## TiSi2 in Cmcm, C trapped at a vacancy of Ti, C next to 3 Si and 2 Ti
RPBE on rescaled r2SCAN geometries results
remark: not checked against measurements
binding energy of interstitial C to the vacancy (positive if they attract, without zero-point energy): 0.53 eV
binding energy of interstitial C to the vacancy (positive if they attract, with zero-point energy from r2SCAN): 0.52 eV

## tungsten disilicide (WSi2) in I4/mmm, one C atom captured by the Si monovacancy, carbon with 1 Si and 4 W in its coordination shell
PBEsol on rescaled r2SCAN geometries results
remark: not checked against measurements
binding energy of interstitial C to the vacancy (positive if they attract, without zero-point energy): 2.90 eV
binding energy of interstitial C to the vacancy (positive if they attract, with zero-point energy from r2SCAN): 2.96 eV